At the r2SCAN+rVV10 level, C7H9BrCuN [C2/c] shows an electron effective mass m_e* at 25° from the (001) normal of 1.6 m₀, an effective electron mass in the b direction of 2.0 m₀ and a m_e* at 4° from [10−1] of 2.6 m₀.
According to r2SCAN+rVV10, C10H8Br2CdCl2N2 [P21/c] has an electron effective mass m_e* at 13° from the (001) normal of 3.3 m₀, an effective electron mass at 13° to the a direction of 3.9 m₀ and an effective electron mass in the b direction of 38 m₀.